| crystal | case | functional | remark | core-level O 1s binding-energy shift (relative to O bonded to C in gaseous AcOH) [eV] | initial-state part of the O 1s shift (relative to O bonded to C in gaseous AcOH) [eV] | final-state (screening) part of the O 1s shift (relative to O bonded to C in gaseous AcOH) [eV] |
|---|---|---|---|---|---|---|
| bare amorphous InGaZnO4 | O atom (bonded to C, and to Zn of the surface) of intact adsorbed acetic acid, coverage 0.86 per nm² | r2SCAN ΔSCF on r2SCAN+rVV10 geometries | not checked against measurements; one small patch, and a learned potential made the glass; at best metastable, as a reacted form is lower | -0.21 | 1.41 | -1.62 |